1. HfPd2Sn (Fm-3m), on the lattice of LiPd2Sn: HSE06 calculated bandgap 0.00 eV
2. ZrTaSe3Te (P3m1), at 4 GPa: LDA+SOC calculated bandgap 0.00 eV